DFT results

| Crystal | Symmetry | Case | Method | Remark | O vacancy migration barrier along the lowest-energy path (HSE06) [eV] |
|---|---|---|---|---|---|
| 3R-cuprous ferrite | - | ion: O, by: vacancy, directions: 1 | a search for hops corrected in HSE06 (with a learned potential, which alone relaxed some or all structures) | here with no correction for the supercell's size | 0.60 |
| Y2FeCrO6 | P21/c | - | a search for hops corrected in HSE06 (with a learned potential, which alone relaxed some or all structures) | here with no correction for the supercell's size | 0.78 |
| Ba3NiO4 | R-3 | - | a search for hops corrected in HSE06 (with a learned potential, which alone relaxed some or all structures) | here with no correction for the supercell's size | 1.27 |
| ordered In1.75Ga0.25O3 | C2/c | - | a search for hops corrected in HSE06 (with a learned potential, which alone relaxed some or all structures) | here with no correction for the supercell's size | 0.99 |
| Bi2NiO6 | P42/mnm | ion: O, by: vacancy, directions: 1 | a search for hops corrected in HSE06 (with a learned potential, which alone relaxed some or all structures) | here with no correction for the supercell's size | 0.91 |
| CsDyO2 | P63/mmc | - | a search for hops corrected in HSE06 (with a learned potential, which alone relaxed some or all structures) | - | 0.88 |
| Zn2VO4 | Imma | - | HSE06 (on a learned potential's structures, which DFT didn't relax again where its forces were small, with any size correction from that potential's own relaxations, and in HSE06's lattice) | - | 1.37 |
| Hf2TiO6 | P42/mnm | - | a search for hops corrected in HSE06 (with a learned potential, which alone relaxed some or all structures) | here with no correction for the supercell's size | 1.24 |
| gallium vanadate | P2/c | - | HSE06 (on a learned potential's structures, which DFT didn't relax again where its forces were small, with any size correction from that potential's own relaxations, and in HSE06's lattice) | here with no correction for the supercell's size | 1.09 |
| Ba2InRuO6 | P-3m1 | - | a search for hops corrected in HSE06 (with a learned potential, which alone relaxed some or all structures) | here with no correction for the supercell's size | 1.38 |
| rutile titanium dioxide | P42/mnm | - | HSE06 (on a learned potential's structures, which DFT didn't relax again where its forces were small, with any size correction from that potential's own relaxations, and in HSE06's lattice) | - | 1.12 |
| wolframite-type indium vanadate | P2/c | - | HSE06 (on a learned potential's structures, which DFT didn't relax again where its forces were small, with any size correction from that potential's own relaxations, and in HSE06's lattice) | here with no correction for the supercell's size | 0.78 |
| Ba2CrNbO6 | P63/mmc | - | a search for hops corrected in HSE06 (with a learned potential, which alone relaxed some or all structures) | here with no correction for the supercell's size | 0.82 |
| HfMoO4 | C2/m | - | a search for hops corrected in HSE06 (with a learned potential, which alone relaxed some or all structures) | here with no correction for the supercell's size | 1.05 |